When SrMg8Ga4 (space group No. 139) is calculated with r2SCAN meta-GGA, the shear modulus of elasticity is 28 GPa and the Young modulus is 70 GPa.

We ran r2SCAN meta-GGA on Y4Ni3Zn (space group Pm) and found that its shear modulus of elasticity is 23 GPa and its Young modulus is 63 GPa.

We ran r2SCAN meta-GGA on ReSi23O48 (space group No. 1) and found that its shear modulus of elasticity is 16 GPa and its Young modulus is 42 GPa.

We ran r2SCAN meta-GGA on CuRuO4 (space group No. 109) and found that its shear modulus of elasticity is 72 GPa and its Young modulus is 194 GPa.

When Ti4CrGe3 (space group P-31m) is calculated with r2SCAN meta-GGA, the shear modulus of elasticity is 84 GPa and the Young modulus is 207 GPa.

When Pt4Cu3 (space group R-3m) is calculated with r²SCAN+rVV10, the shear modulus of elasticity is 84 GPa and the Young modulus is 225 GPa.

We ran r2SCAN meta-GGA on ZrTa3N6 (space group No. 11) and found that its shear modulus of elasticity is 151 GPa and its Young modulus is 386 GPa.

We ran r2SCAN meta-GGA on Ru16AlSi15 (space group No. 225) and found that its shear modulus of elasticity is 108 GPa and its Young modulus is 287 GPa.

When K3Ta2O7 (space group No. 139) is calculated with r2SCAN meta-GGA, the shear modulus of elasticity is 57 GPa and the Young modulus is 144 GPa.

We ran r2SCAN meta-GGA on AcPd2Al5 (space group No. 71) and found that its shear modulus of elasticity is 56 GPa and its Young modulus is 140 GPa.

We ran DFT (PBEsol) on TaRu7 (space group No. 187) and found that its shear modulus of elasticity is 172 GPa and its Young modulus is 438 GPa.

We ran r2SCAN meta-GGA on LuFe4B (space group No. 191) and found that its shear modulus of elasticity is 93 GPa and its Young modulus is 235 GPa.

We ran r2SCAN meta-GGA on TiNi6Zn (space group No. 65) and found that its shear modulus of elasticity is 82 GPa and its Young modulus is 216 GPa.

We ran r2SCAN meta-GGA on NdNi4In (space group No. 216) and found that its shear modulus of elasticity is 48 GPa and its Young modulus is 130 GPa.

We ran r2SCAN meta-GGA on LiSb3O8 (space group C2/c) and found that its shear modulus of elasticity is 81.5 GPa and its Young modulus is 204 GPa.

When YSc2SbTe3 (space group No. 11) is calculated with r²SCAN+rVV10, the shear modulus of elasticity is 26 GPa and the Young modulus is 66 GPa.

We ran r²SCAN+rVV10 on Sr2Hf7O16 (space group No. 148) and found that its shear modulus of elasticity is 100 GPa and its Young modulus is 257 GPa.

When Ag2HfF6 (space group No. 189) is calculated with r2SCAN meta-GGA, the shear modulus of elasticity is 19 GPa and the Young modulus is 54 GPa.

We ran r2SCAN meta-GGA on Cr3N (space group No. 20) and found that its shear modulus of elasticity is 100 GPa and its Young modulus is 237 GPa.

When rock-salt VC (space group Fm-3m) is calculated with r2SCAN meta-GGA, the shear modulus of elasticity is 229 GPa and the Young modulus is 555 GPa. In the lab, it shows a shear modulus of 157 GPa (298 K) and a Young's modulus of 422 GPa.

We ran r2SCAN meta-GGA on Nd3FeO6 (space group No. 36) and found that its shear modulus of elasticity is 55 GPa and its Young modulus is 145 GPa.

We ran r2SCAN meta-GGA on Ti7Sn4 (space group R-3m) and found that its shear modulus of elasticity is 46 GPa and its Young modulus is 121 GPa.

When TaPd6Cu5 (space group Pmmm) is calculated with r2SCAN meta-GGA, the shear modulus of elasticity is 70 GPa and the Young modulus is 188 GPa.

We ran r²SCAN+U on ilmenite-type manganese metagermanate (space group No. 148) and found that its shear modulus of elasticity is 70 GPa and its Young modulus is 186 GPa.